DFT results

crystal & symmetry & case & theory & substitution energy [eV] \\
\hline
Cu2ZnSiS4 & Pmn21 & Cr substituting for Zn, 1 in 4 & DFT-r2SCAN & 0.70 \\